DFT results

With HSE06-D3(BJ)//r2SCAN+rVV10, we obtain for the reaction Si-H* + HfCl4 → Si-HfCl3* + HCl on (2×1)-reconstructed Si(100) with each dimer capped by one NH$_2$ and one H (NH$_2$ groups all on the same side of the row) (in-plane cell area 1.18 nm²) (remark: not checked against measurements) a reaction energy with the products still adsorbed, referenced to the separated reactants of 0.13 eV, a reaction energy to the fully separated products, referenced to the separated reactants of 0.52 eV, a ΔE$_{rxn}$ (separated reactants → separated products, surface annealed) of 0.31 eV and an energy required to desorb the gaseous product of 0.39 eV. Calculations on the reaction MoO2Cl2 → MoO2Cl* + Cl* at a full inhibitor layer of butanethiol (bound by BuSH + OH* → C4H9S* + H2O; 5.8 per nm²) on hydroxylated hexagonal La$_2$O$_3$(0001) (10.0 OH/nm²) (in-plane cell area 1.20 nm²) with rev-vdW-DF2//r2SCAN+rVV10 (remark: not checked against measurements; includes a rearrangement of the surface; other bonds change too; the slab has a lower form; the surface has many forms, and lower ones may exist) yield a reaction energy with the products still adsorbed, referenced to the separated reactants of 1.21 eV. Calculations on the reaction [C3H4F3S]* + HfCl4 → Cl* + [C3H4F3S]HfCl3 at a full inhibitor layer of CF3C2H4SH (bound by CF3C2H4SH + OH* → C3H4SF3* + H2O; 3.3 per nm²) on amorphous HfO$_2$ with 6.7×10¹⁴ OH/cm² (in-plane cell area 1.19 nm²) with rev-vdW-DF2//r2SCAN+rVV10 (remark: not checked against measurements; in the adsorbed product the ligand only bridges to the surface; one patch of a glass that a learned potential made) yield a reaction energy with the products still adsorbed, referenced to the separated reactants of -0.86 eV. Calculations on the reaction Ru(tmm)(CO)3 → RuC7H6O3* (in which its C bonds to the surface's O; Ru(tmm)(CO)3 = tricarbonyl(trimethylenemethane)ruthenium) on bare amorphous Al$_2$O$_3$ surface (in-plane cell area 1.11 nm²) with rev-vdW-DF2//r2SCAN+rVV10 (remark: not checked against measurements; one patch of a glass that a learned potential made) yield a reaction energy with the products still adsorbed, referenced to the separated reactants of -0.94 eV.